Computed values

Formula & Case & Functional & Remark & Result \\
\hline
α-cristobalite SiO$_2$(101) with 4.9 single Si-OH groups per nm² & reaction O-Hf(NEtMe)3* + AcOH → O-Hf(NEtMe)2(OAc)* + HNEtMe (co-reactant's ligand exchange; following O-H* + Hf(NEtMe)4 → O-Hf(NEtMe)3* + HNEtMe; the grafted Hf is bonded to one O and one OH of the surface), surface cell area 1.63 nm² & HSE06-D3(BJ)//r2SCAN+rVV10 & not checked against measurements; other bonds change too & net reaction energy including product desorption, from separated reactants to separated products -1.81 eV; E$_{rxn}$ with the gaseous product still adsorbed, relative to the separated reactants -1.59 eV \\
reaction RuO(PhEt)* → RuO* + PhEt* on Ru(10-11) & PhEt: ethylbenzene & optB88-vdW//rev-vdW-DF2 & this method puts whole depositions too far uphill & energy change of the surface reaction, each species adsorbed on its own -0.34 eV \\